First-principles data

According to PBEsol, Li2AgHF2 (P-3m1) (+3% biaxial strain in the (0001) plane) has an out-of-plane strain normal to (0001) of -1.608 %.